First-principles data

| crystal | space group | functional | calculated electronic band gap [eV] |
|---|---|---|---|
| (H3O)Cl·H2O | Pm | optB86b-vdW | 5.07 |